Simulation summary

magnesium on the hafnium site near the interface of a-HfO<sub>2</sub> on a-InGaZn<sub>4</sub>O<sub>7</sub>, 0.7 Å from interface 1 in a-HfO<sub>2</sub>, coordinated by 5 O | TASK (remark: one site in one model; shallow levels aren't counted) | equilibrium trap charge state with E<sub>F</sub> at E<sub>v</sub> of a-InGaZn<sub>4</sub>O<sub>7</sub>: 2 e | stable defect charge for the Fermi level at the bottom of the conduction band of amorphous InGaZn<sub>4</sub>O<sub>7</sub>: -2 e